DFT results

formula, symmetry, case, theory, lowest optical phonon at the zone centre (negative if imaginary) [cm⁻¹]
hexagonal Be3La2P4, "P-6m2, hexagonal", -0.75% biaxial strain in the (0001) plane, PET-OMAD-S (machine-learned potential), -38.54